monoclinic Pd7Au5 (C2/m, #12), (010)-oriented surface by r²SCAN → surface energy 1.54 J/m²
hexagonal HfZr (P-6m2, #187), (11-22)-oriented surface by LDA → surface energy 2.07 J/m²
rhombohedral As2SeS2 (R-3m, #166), (01-18)-oriented surface by r²SCAN+rVV10 (remark: perhaps lowered by a distortion) → surface energy 0.22 J/m²
hexagonal CsNdS2 (P63/mmc, #194), (10-10)-oriented surface by r²SCAN+rVV10 → surface energy 0.58 J/m²
trigonal RbK2ScV2O8 (P-3m1, #164), (0001)-oriented surface by r²SCAN → surface energy 0.40 J/m²
orthorhombic La3Pt4Zn7 (Immm, #71), (001)-oriented surface by r²SCAN → surface energy 1.00 J/m²
orthorhombic Y5Ge6 (Cmmm, #65), (151)-oriented surface by r²SCAN → surface energy 0.90 J/m²
orthorhombic barium indate (Ima2, #46), (211)-oriented surface by r²SCAN → surface energy 1.03 J/m²
orthorhombic TaMoB2 (Amm2, #38), (013)-oriented surface by r²SCAN → surface energy 3.09 J/m²
orthorhombic LaYbSe3 (Cmcm, #63), (023)-oriented surface by r²SCAN+rVV10 → surface energy 0.76 J/m²
LaGdAl4 (F-43m), (210) surface by r²SCAN → surface energy 1.30 J/m²
tetragonal LaPr3 (I4/mmm, #139), (112)-oriented surface by r²SCAN → surface energy 0.80 J/m²